Computed values

- Y2TaNbO8 (C222, no. 21), +2.4% [001] uniaxial strain: DFT-PBE (remark: doubtful) electron effective mass 0.50 m_0
- TiRuCoNi (F-43m, no. 216): DFT-PBEsol unit cell dimension a 5.841 Å, density 8.883 g/cm³, average nearest-neighbour interatomic distance 2.529 Å
- AgHgAsS3 (Cc, no. 9), biaxial ε∥ = -3%, (001) plane: LAK mh* (harmonic average over directions) 1.055 m_0
- MoReS4 (P-6m2, no. 187): PBE+D3(BJ) density 6.680 g/cm³, average nearest-neighbour interatomic distance 2.399 Å, unit cell dimension a 3.140 Å, lattice parameter c 11.95 Å, avg. NN distance at the Mo site (6 neighbors) 2.399 Å